{"formula": "Cu", "sg": "Fm-3m", "case": "solute Pd on the (111) surface, unreconstructed, with the B step (close-packed, with a triangular microfacet), on the vicinal (332) surface with terraces 11.7 Å wide, one Pd per 7.6 Å of step, with Pd attached to the step as an adatom", "xc": "DFT-PBEsol", "height above the unrelaxed step edge [Å]": -0.08, "offset from the unrelaxed step edge towards the lower terrace [Å]": 2.12, "shortest Pd-Cu distance [Å]": 2.47}
{"formula": "Rh", "sg": "Fm-3m", "case": "adsorbed atomic F on the (111) surface, unreconstructed, with the B step (close-packed, with a triangular microfacet), on the vicinal (332) surface with terraces 12.3 Å wide, one F per 8.0 Å of step, with F at the step, bonded to 2 Rh of the step's edge", "xc": "DFT-PBEsol", "height above the unrelaxed step edge [Å]": 1.29, "offset from the unrelaxed step edge towards the lower terrace [Å]": 0.74, "shortest F-Rh distance [Å]": 2.08}